Q: What does HSE06 hybrid DFT give for Hf substituting for Ca in CaIn3 (P63/mmc) (1 in 6)?
A: The DOS near EF (about ±0.4 eV) is 0.414 states/eV per atom.

Task: estimate the r2SCAN meta-GGA result for Rh₃AuZn₄ (Pmmm).
Answer: cell parameter a 3.115 angstrom, length of lattice vector b 4.205 angstrom and c lattice constant 8.410 angstrom

Q: What does HSE06 hybrid DFT give for CsAgCl2 (P4/nmm)?
A: The computed band gap is 3.61 eV.
As measured, CsAgCl2 (Cmcm) has an optical gap of 4.38 eV (powder, indirect, microcrystals grown with NaCl additive (Na/Ag = 0.5), Tauc plot).

Task: estimate the DFT-LDA result for the (010) surface of Zr5In (Cmmm) (20.4 Å film).
Answer: computed band gap 0.00 eV

Q: What does SevenNet-0 (machine-learned potential) give for a neutral Mg vacancy in Mg2RuGa3 (R-3m) (24-atom cell, from the pure elements)?
A: The formation energy is 0.83 eV.

Task: estimate the SevenNet-0+D3(BJ) (machine-learned potential) result for the (010) facet of LiMgInO₃ (Imm2) (4.3 Å thick film).
Answer: γ_surf 1.12 J m⁻²

Task: estimate the PET-OMat-S (machine-learned potential) result for substitutional B on the C site (BC) in KC (I4₁/acd) (1 out of 16).
Answer: substitution energy E_sub 2.14 eV

Task: estimate the r2SCAN+D3(BJ) result for substitutional Ir on the Cu site (IrCu) (site 1 of 2) in Cu₃Nb₂O₈ (P1̄) (1 out of 6) (remark: not the ground state).
Answer: M_tot per cell 4 μB and largest local spin magnetic moment μ_spin 0.658 μB

Q: What does HSE06 hybrid DFT give for a neutral vacant O site (VO) (4-fold site) in SrTa₂Nb₂O₆ (P4/mmm) (33-atom cell, μi = μi(pure element)) (remark: doubtful: it includes the strain energy of another functional's geometry)?
A: The formation energy is 6.83 eV.

Q: What does GGA-PBEsol give for the (100) facet of Rh₂PtIn (I4/mmm) (8.0 Å thick film)?
A: The work function is 4.96 eV.

Task: estimate the r2SCAN meta-GGA result for the (10-10) surface of TaNiGa (P-62m) (5.4 Å film).
Answer: DOS near EF (about ±0.2 eV) 0.941 states/eV per atom

Q: What does r2SCAN meta-GGA give for substitutional Ge on the Al site (GeAl) (site 1 of 2) in Ga₃Al₂BAs₆ (P3m1) (1 out of 6)?
A: The cell parameter a is 3.927 angstrom, the c lattice constant is 19.31 angstrom, the average bond length at the dopant site (4 nearest neighbors) is 2.486 angstrom and the change in average atomic volume is 0.662 %.

Q: What does DFT-LDA give for AgZnAsO₄ (I4̄) (remark: doubtful)?
A: The harmonic average of the effective mass of holes over crystal directions is 2.082 m_e.

Q: What does r2SCAN+D3(BJ)-ATM give for a 2D form of Sn₂O₃ (C2/m) (number of layers: 1)?
A: The harmonic average of the effective mass of holes over crystal directions is 0.956 m_e.

Q: What does vdW-DF give for a neutral Se-on-Te antisite (site 1 of 3) in Ga8Te3SeS4 (P1) (32-atom cell, from the pure elements) (remark: doubtful: it includes the strain energy of another functional's geometry)?
A: The formation energy is -0.79 eV.

Q: What does HSE12 give for the (101̄0) facet of MgRh₂ (P6₃/mmc) (8.8 Å thick film)?
A: The work function is 4.14 eV.

Task: estimate the HSE06 hybrid DFT result for the (100) facet of LaInOSe₂ (P4/nmm) (8.2 Å thick film).
Answer: conduction band minimum below the vacuum level 2.85 eV

Task: estimate the HSE06 hybrid DFT result for the (001) surface of Pd2B (Pnnm) (7.8 Å film).
Answer: work function 4.97 eV

Task: estimate the PET-OMAD-S (machine-learned potential) result for Al₂ScCd (I4/mmm).
Answer: Hill shear modulus 38.12 GPa, E_VRH 97.66 GPa, stiffness matrix element C11 120.6 GPa, stiffness matrix element C12 51.47 GPa, stiffness matrix element C13 55.20 GPa and stiffness matrix element C33 104.7 GPa

Task: estimate the r2SCAN+SOC result for ScHf₂Al₉ (P4/mmm).
Answer: DOS near EF (about ±0.4 eV) 0.346 states/eV per atom

Task: estimate the r2SCAN meta-GGA result for a neutral vacant Zn site (VZn) in SrAg₂Zn (R3m) (32-site supercell).
Answer: average outward movement of the atoms coordinating the defect site -0.007 angstrom and maximum change in position of a host atom 0.262 angstrom

Task: estimate the HISS result for Hf2NbWC4 (P-1).
Answer: DOS near EF (about ±0.4 eV) 0.244 states/eV per atom

Task: estimate the PET-OMat-S (machine-learned potential) result for Hf₄Zr₂CN₅ (C2/m) (remark: without LO-TO splitting).
Answer: top zone-centre optical mode 613 1/cm

Task: estimate the r2SCAN+D3(BJ)-ATM result for Ti₂Pd₂Ag (P4/mbm).
Answer: V/N 16.2 Å³ per atom